Ti4VN (Cmc21) / r2SCAN / intraband plasma frequency: 1.99 eV / root mean square (RMS) electron velocity on the Fermi surface: 1.67 ×10⁵ m/s / bulk resistivity × electron mean free path: 23.9 ×10⁻¹⁶ Ω m² / min. plasma freq.: 1.66 eV / maximum plasma frequency: 2.48 eV / product of resistivity and electron mean free path along the most favourable axis: 17.3 ×10⁻¹⁶ Ω m²
CuNi12Mn3 (P4/mmm) / r2SCAN / intraband plasma frequency: 5.07 eV / root mean square (RMS) electron velocity on the Fermi surface: 4.08 ×10⁵ m/s / bulk resistivity × electron mean free path: 10.2 ×10⁻¹⁶ Ω m² / min. plasma freq.: 4.74 eV / maximum plasma frequency: 5.23 eV / product of resistivity and electron mean free path along the most favourable axis: 9.07 ×10⁻¹⁶ Ω m²
ScRu2Al2 (P4/mbm) / r2SCAN / intraband plasma frequency: 3.59 eV / root mean square (RMS) electron velocity on the Fermi surface: 4.34 ×10⁵ m/s / bulk resistivity × electron mean free path: 17.9 ×10⁻¹⁶ Ω m² / min. plasma freq.: 3.10 eV / maximum plasma frequency: 3.82 eV / product of resistivity and electron mean free path along the most favourable axis: 16.1 ×10⁻¹⁶ Ω m²
Al2Fe3V (Cmmm) / r2SCAN / intraband plasma frequency: 1.82 eV / root mean square (RMS) electron velocity on the Fermi surface: 1.56 ×10⁵ m/s / bulk resistivity × electron mean free path: 26.4 ×10⁻¹⁶ Ω m² / min. plasma freq.: 1.05 eV / maximum plasma frequency: 2.13 eV / product of resistivity and electron mean free path along the most favourable axis: 20.4 ×10⁻¹⁶ Ω m²
SnAg2YCl8 (P2/m) / r2SCAN+rVV10 / intraband plasma frequency: 1.51 eV / root mean square (RMS) electron velocity on the Fermi surface: 2.93 ×10⁵ m/s / bulk resistivity × electron mean free path: 65.2 ×10⁻¹⁶ Ω m² / min. plasma freq.: 0.58 eV / maximum plasma frequency: 2.26 eV / product of resistivity and electron mean free path along the most favourable axis: 29.9 ×10⁻¹⁶ Ω m²
PtRh3Ba8 (R-3m) / r2SCAN+rVV10 / intraband plasma frequency: 2.86 eV / root mean square (RMS) electron velocity on the Fermi surface: 4.38 ×10⁵ m/s / bulk resistivity × electron mean free path: 27.6 ×10⁻¹⁶ Ω m² / min. plasma freq.: 2.69 eV / maximum plasma frequency: 3.18 eV / product of resistivity and electron mean free path along the most favourable axis: 22.3 ×10⁻¹⁶ Ω m²
Ag2Cu3Pd6 (R-3m) / r2SCAN / intraband plasma frequency: 6.00 eV / root mean square (RMS) electron velocity on the Fermi surface: 6.03 ×10⁵ m/s / bulk resistivity × electron mean free path: 9.20 ×10⁻¹⁶ Ω m² / min. plasma freq.: 4.64 eV / maximum plasma frequency: 6.58 eV / product of resistivity and electron mean free path along the most favourable axis: 7.24 ×10⁻¹⁶ Ω m²
Ga4Sr3 (Immm) / r2SCAN / intraband plasma frequency: 2.70 eV / root mean square (RMS) electron velocity on the Fermi surface: 3.61 ×10⁵ m/s / bulk resistivity × electron mean free path: 25.6 ×10⁻¹⁶ Ω m² / min. plasma freq.: 1.99 eV / maximum plasma frequency: 3.22 eV / product of resistivity and electron mean free path along the most favourable axis: 18.0 ×10⁻¹⁶ Ω m²
Zr3S (Cmcm) / r2SCAN / intraband plasma frequency: 2.60 eV / root mean square (RMS) electron velocity on the Fermi surface: 3.20 ×10⁵ m/s / bulk resistivity × electron mean free path: 24.8 ×10⁻¹⁶ Ω m² / min. plasma freq.: 2.49 eV / maximum plasma frequency: 2.68 eV / product of resistivity and electron mean free path along the most favourable axis: 22.8 ×10⁻¹⁶ Ω m²
V5S6 (P-31c) / r2SCAN / intraband plasma frequency: 0.92 eV / root mean square (RMS) electron velocity on the Fermi surface: 1.69 ×10⁵ m/s / bulk resistivity × electron mean free path: 105 ×10⁻¹⁶ Ω m² / min. plasma freq.: 0.88 eV / maximum plasma frequency: 1.01 eV / product of resistivity and electron mean free path along the most favourable axis: 96.4 ×10⁻¹⁶ Ω m²
InZnPt2Sr (I-4m2) / r2SCAN / intraband plasma frequency: 5.59 eV / root mean square (RMS) electron velocity on the Fermi surface: 8.17 ×10⁵ m/s / bulk resistivity × electron mean free path: 13.5 ×10⁻¹⁶ Ω m² / min. plasma freq.: 5.50 eV / maximum plasma frequency: 5.78 eV / product of resistivity and electron mean free path along the most favourable axis: 13.3 ×10⁻¹⁶ Ω m²
GaNiNb4 (P4/mcc) / r2SCAN / intraband plasma frequency: 2.45 eV / root mean square (RMS) electron velocity on the Fermi surface: 2.21 ×10⁵ m/s / bulk resistivity × electron mean free path: 20.4 ×10⁻¹⁶ Ω m² / min. plasma freq.: 2.20 eV / maximum plasma frequency: 2.89 eV / product of resistivity and electron mean free path along the most favourable axis: 15.8 ×10⁻¹⁶ Ω m²